DFT results

According to HSE06 hybrid DFT, ScLi2RbBr6 (R-3) has a calculated smallest direct gap of 4.74 eV, a calculated SOC-corrected band gap of 4.47 eV and a calculated spin-orbit-corrected direct band-gap energy of 4.55 eV.
At the HSE06 hybrid DFT level, CsTl2F3 (Pmc21) shows a calculated smallest direct gap of 3.31 eV, a calculated SOC-corrected band gap of 3.13 eV and a calculated spin-orbit-corrected direct band-gap energy of 3.21 eV.
According to HSE06 hybrid DFT, TiCe6Si2S14 (P3) has a calculated smallest direct gap of 1.13 eV.
At the HSE06 hybrid DFT level, Ra2In2O5 (Ima2) shows a calculated smallest direct gap of 1.89 eV, a calculated SOC-corrected band gap of 1.90 eV and a calculated spin-orbit-corrected direct band-gap energy of 1.90 eV.
According to r2SCAN+rVV10, AlBa3Sb3 (Cmce) has a calculated smallest direct gap of 0.72 eV and a calculated SOC-corrected band gap of 0.58 eV.
At the HSE06 hybrid DFT level, C13H14Cl2SiZr (P-1) shows a calculated smallest direct gap of 3.71 eV and a calculated SOC-corrected band gap of 3.70 eV.
According to HSE06 hybrid DFT, GaInCu2S4 (I-4) has a calculated smallest direct gap of 1.67 eV and a calculated SOC-corrected band gap of 1.66 eV.
When WO3 (P21/c) is measured, the smallest direct gap is 3.5 eV (direct optical gap, photoelectrochemical) and the band gap is 2.8 eV (approximate). At the HSE06 hybrid DFT level, alpha-tungsten(VI) oxide (P4/nmm) shows a calculated smallest direct gap of 1.74 eV, a calculated SOC-corrected band gap of 1.70 eV and a calculated spin-orbit-corrected direct band-gap energy of 1.70 eV.
According to HSE06 hybrid DFT, ScMn2S4 (P4_1) has a calculated smallest direct gap of 1.30 eV.
At the HSE06 hybrid DFT level, NH4Gd(C2O4)2·H2O (P2/c) shows a calculated smallest direct gap of 4.90 eV.
At the HSE06 hybrid DFT level, C8H10FNO4 (C2) shows a calculated smallest direct gap of 6.28 eV and a calculated SOC-corrected band gap of 6.16 eV.
At the HSE06 hybrid DFT level, AuCs4I2Br (P2/m) shows a calculated smallest direct gap of 4.03 eV, a calculated SOC-corrected band gap of 3.92 eV and a calculated spin-orbit-corrected direct band-gap energy of 3.96 eV.
According to HSE06 hybrid DFT, CaCsP3O9 (Pnma) has a calculated smallest direct gap of 7.27 eV and a calculated SOC-corrected band gap of 7.15 eV.
According to HSE06 hybrid DFT, Pd4AgO8 (C2/m) has a calculated smallest direct gap of 0.74 eV.
At the r2SCAN meta-GGA level, Os2NaCs3O8 (P-3m1) shows a calculated smallest direct gap of 1.32 eV and a calculated SOC-corrected band gap of 1.15 eV.
According to HSE06 hybrid DFT, InAgF4 (P2_1/c) has a calculated smallest direct gap of 2.66 eV and a calculated SOC-corrected band gap of 2.61 eV.